First-principles data

Na4CdTl3 intermetallic (P-4m2), -3% (100) biaxial strain | revPBE | density of states within about 0.2 eV of the Fermi level: 0.288 states/eV per atom | energy relative to the unstrained cell: 6.703 meV/atom | mean in-plane stress, positive in tension: -1.374 GPa
AuNi3In4 intermetallic (P3m1) | PBE | density of states within about 0.2 eV of the Fermi level: 0.673 states/eV per atom
CoNi2Ge6 (I4/mmm), +1% biaxial strain in the (001) plane, other dimensions held | PBE | density of states within about 0.2 eV of the Fermi level: 0.428 states/eV per atom | energy relative to the unstrained cell: 2.108 meV/atom | mean in-plane stress, positive in tension: 2.317 GPa
ZrHfGe2Si2 (C2), in the HfTiGe2Si2 lattice | PBEsol | density of states within about 0.2 eV of the Fermi level: 0.302 states/eV per atom
BaAl2RuO6 (barium aluminum ruthenium oxide) (R32) | RPBE | density of states within about 0.2 eV of the Fermi level: 0.321 states/eV per atom
CsCl-type cobalt monosilicide | PBE | density of states within about 0.2 eV of the Fermi level: 0.829 states/eV per atom | mean Fermi velocity: 2.491 10⁵ m/s | spin polarisation near the Fermi level: -57.83 % | largest spin moment on one atom: 0.604 μB
Zr2Hf2C3N (R-3m), -0.8% (10-10) biaxial strain | WC | density of states within about 0.2 eV of the Fermi level: 0.167 states/eV per atom
CoGe (cobalt monogermanide) (Pnma) | PBE | density of states within about 0.2 eV of the Fermi level: 0.814 states/eV per atom
WReTe4 (P-6m2) | SCAN | density of states within about 0.2 eV of the Fermi level: 0.517 states/eV per atom
CoAg2Cu2 intermetallic (R3m), +1.5% (0001) biaxial strain | r²SCAN | density of states within about 0.2 eV of the Fermi level: 0.464 states/eV per atom | spin polarisation near the Fermi level: -42.53 % | largest spin moment on one atom: 2.057 μB | mean in-plane stress, positive in tension: 3.463 GPa
NbW intermetallic (R-3m) | PBE | density of states within about 0.2 eV of the Fermi level: 1.120 states/eV per atom
Ge2SbGaTe5 (P3m1), +1% (0001) biaxial strain | LDA (remark: doubtful) | density of states within about 0.2 eV of the Fermi level: 0.256 states/eV per atom
Cd2PbP2 (cadmium lead phosphide) (P-4m2) | LDA | density of states within about 0.2 eV of the Fermi level: 0.466 states/eV per atom
Al2Sn intermetallic (I4/mmm), in the Al2Pb lattice | r²SCAN (remark: doubtful) | density of states within about 0.2 eV of the Fermi level: 0.440 states/eV per atom
HfTiGe2 (hafnium titanium germanide) (Amm2) | WC | density of states within about 0.2 eV of the Fermi level: 0.444 states/eV per atom | mean Fermi velocity: 4.075 10⁵ m/s
Sn3SiGe4 (P3m1), +1% biaxial strain in the (0001) plane | PBE | density of states within about 0.2 eV of the Fermi level: 0.080 states/eV per atom | energy relative to the unstrained cell: 1.882 meV/atom | mean in-plane stress, positive in tension: 1.155 GPa
In6GeS (P-6m2) | SCAN | density of states within about 0.2 eV of the Fermi level: 0.402 states/eV per atom
NaAlTe2 (sodium aluminum telluride) (Amm2) | AM05 | density of states within about 0.2 eV of the Fermi level: 0.399 states/eV per atom | mean Fermi velocity: 6.166 10⁵ m/s
TaNbSe8 (tantalum niobium selenide) (P422) | AM05 | density of states within about 0.2 eV of the Fermi level: 0.259 states/eV per atom
Y4PSe3 (Pm-3m) | PBE (remark: doubtful) | density of states within about 0.2 eV of the Fermi level: 0.481 states/eV per atom
cubic SRO (Pm-3m), pressure: 5 GPa | PBEsol | density of states within about 0.2 eV of the Fermi level: 0.604 states/eV per atom | spin polarisation near the Fermi level: 8.67 % | largest spin moment on one atom: 0.676 μB; vs expt.: SrRuO3 (perovskite, Pnma) at ambient pressure: ordered moment 1.4 μB (for Ru, neutron diffraction)
B2 AgLi, under uniaxial strain of -2% in the [110] direction | PBEsol | density of states within about 0.2 eV of the Fermi level: 0.300 states/eV per atom | energy relative to the unstrained cell: 1.007 meV/atom | uniaxial stress, positive in tension: -0.707 GPa
1T-PtSe2 (P-3m1) | optB88-vdW (remark: doubtful) | density of states within about 0.2 eV of the Fermi level: 0.149 states/eV per atom
TiHfGeSi3 (C2) | rev-vdW-DF2 | density of states within about 0.2 eV of the Fermi level: 0.346 states/eV per atom
hexagonal close-packed cadmium metal, +2% (0001) biaxial strain | AM05 | density of states within about 0.2 eV of the Fermi level: 0.289 states/eV per atom
ZrVCN (P3m1) | PBEsol | density of states within about 0.2 eV of the Fermi level: 0.766 states/eV per atom | mean Fermi velocity: 2.433 10⁵ m/s | spin polarisation near the Fermi level: -8.49 % | largest spin moment on one atom: 0.271 μB
GeSi3C6 (Cm), (001)-plane biaxial strain: +2%, cell clamped out of plane | GFN1-xTB (tight binding) (remark: doubtful: it relaxed to a cell whose proportions differ from the given one's by over 8%) | density of states within about 0.2 eV of the Fermi level: 0.329 states/eV per atom | energy relative to the unstrained cell: 8.249 meV/atom | mean in-plane stress, positive in tension: 6.359 GPa
InBAsSb (Pmm2) | SCAN | density of states within about 0.2 eV of the Fermi level: 0.454 states/eV per atom | mean Fermi velocity: 6.606 10⁵ m/s
CdZn9 intermetallic (Amm2) | WC (remark: doubtful: the k-mesh, or the interpolation on it, may be too coarse) | density of states within about 0.2 eV of the Fermi level: 0.235 states/eV per atom
C11b PdTi2 | rev-vdW-DF2 | density of states within about 0.2 eV of the Fermi level: 0.652 states/eV per atom | mean Fermi velocity: 4.017 10⁵ m/s
CoCuAl5 (Cm), -1.2% uniaxial strain along [010] | LDA | density of states within about 0.2 eV of the Fermi level: 0.347 states/eV per atom | energy relative to the unstrained cell: 1.351 meV/atom | uniaxial stress, positive in tension: -2.628 GPa
KMg2Ga intermetallic (F-43m) | PBEsol | density of states within about 0.2 eV of the Fermi level: 0.557 states/eV per atom | mean Fermi velocity: 6.024 10⁵ m/s | shear modulus (Hill average): 8.18 GPa | Young's modulus (Hill average): 22.05 GPa | elastic constant C11: 31.71 GPa | elastic constant C12: 20.39 GPa